We ran r²SCAN on RbOs2O6 beta-pyrochlore and found that its Os spin moment is 0.70 μ_B.
When LaOs2 [#194] is calculated with PBE+D3, the Os spin moment is 0.00 μ_B.